Calculated properties

- Pt-Fe-Al compound Pt2FeAl (#59): r2SCAN volume-specific absorption cross-section σ_abs/V of a small sphere in H₂O (400–700 nm) 14 μm²/μm³, volume-specific absorption cross-section σ_abs/V of a small sphere in H₂O (700–1350 nm) 4.2 μm²/μm³
- Y-Mn-In compound YMnIn5 (#123): r2SCAN formation energy -0.33 eV atom⁻¹
- Ta2Nb5Pd (I4/mmm): r2SCAN formation energy -0.07 eV atom⁻¹
- C11H15N5OS2 (#2): r2SCAN+rVV10 shifted to the HSE06 gap long-wavelength limit of the optical refractive index n∞ 1.73, ε∞ 3.00, refractive index at 589 nm 1.76, long-wavelength refractive-index anisotropy 0.169, birefringence at 589 nm 0.185, Abbe number (νd) 30